Calculated properties

We ran RPBE on r2SCAN geometries on one impact of a neutral 25 eV Ar atom on α-quartz SiO₂(0001) with a geminal silanol density of 9.7 nm⁻² (incident along the normal, aimed at a point 0.1 Å from the highest Si atom, on a line that passes 1.36 Å from O at the top and 1.42 Å from O 0.2 Å below the top, slab at 0 K, at the moment of the greatest force on the projectile) (remark: not checked against measurements; one trajectory, not a mean) and found that its potential energy (relative to the slab at rest and the projectile far away) is 11.54 eV. When one impact of a neutral 25 eV Ar atom on β-Si₃N₄(0001) covered with NH₂ (6.0 nm⁻²) and NH (6.0 nm⁻²) (incident along the normal, aimed at a point 0.1 Å from the highest Si atom, on a line that passes 0.52 Å from H 0.9 Å above the top and 0.98 Å from N at the top, slab at 0 K, at the moment of the greatest force on the projectile) is calculated with r2SCAN+rVV10 on r2SCAN geometries (remark: not checked against measurements; one trajectory, not a mean), the potential energy (relative to the slab at rest and the projectile far away) is 14.84 eV.